## CaRbBrI2 [P21/m, monoclinic], S dopant on a Br site, on 1 of 6 sublattice sites
HISS results
calculated E_gap (HOMO-LUMO): 2.660 eV
net spin magnetization integrated over the cell: 1 Bohr magnetons

## TiLa2MgO6 [C2/m, monoclinic], F dopant on an O site (5-fold site), on 1 of 18 sublattice sites
DD-r²SCANH results
calculated E_gap (HOMO-LUMO): 0.000 eV
net spin magnetization integrated over the cell: 1 Bohr magnetons
maximum spin magnetic moment on a single atom: 0.353 Bohr magnetons

## β-indium monoselenide [P63/mmc, hexagonal], C dopant on an In site, on 1 of 16 sublattice sites
HSE06+D3(BJ) results
calculated E_gap (HOMO-LUMO): 0.000 eV

## tetragonal lanthanum vanadate [I41/amd, tetragonal], Cu dopant on a vanadium site, on 1 of 6 sublattice sites
HSE06 hybrid DFT results
calculated E_gap (HOMO-LUMO): 0.628 eV
maximum spin magnetic moment on a single atom: 1.168 Bohr magnetons

## Ruddlesden-Popper Ba2SnO4 [I4/mmm], Ir substituting for Sn, 1 in 5
HSE06 hybrid DFT results
calculated E_gap (HOMO-LUMO): 1.682 eV
net spin magnetization integrated over the cell: 1 Bohr magnetons
maximum spin magnetic moment on a single atom: 0.684 Bohr magnetons

## In6N2P3As [P3m1, trigonal], Ge dopant on a P site (site 1 of 3), on 1 of 9 sublattice sites
HSE06 hybrid DFT results
calculated E_gap (HOMO-LUMO): 0.000 eV

## Si7Ge3Sn4 [P1, triclinic], neutral vacancy on the Si sublattice (site 7 of 7), 28-site supercell
r2SCAN meta-GGA results
calculated E_gap (HOMO-LUMO): 0.000 eV

## Al3Ga3P5Sb [P3m1, trigonal], neutral vacancy on the P sublattice (site 1 of 5), 36-site supercell
DFT-LDA results
calculated E_gap (HOMO-LUMO): 0.000 eV